Ag2CoAl (No. 225)
functional: DFT-LDA
computed E_gap: 0.00 eV